* m-ZrO2 (P21/c) with 12.5 cat.% Ce filling consecutive cation layers one by one along the polar phase's a axis, variable-cell relaxation to zero stress, Zr28Ce4O64 supercell: HSE06 on r²SCAN+rVV10 geometries (remark: not checked against measurements) relative energy with respect to the ferroelectric Pca2_1 phase -44.1 meV per formula unit
* tetragonal (P42/nmc) HfO2 with Gd on 6.25% of the cation sites, Ce on 3.12% of the cation sites and compensating vacancies on 1.56% of the O sites, stress-free, one quasi-random Hf29Gd2CeO63 cell: r²SCAN+rVV10 (remark: this method missed its lab check) relative energy with respect to the ferroelectric Pca2_1 phase 32.5 meV per formula unit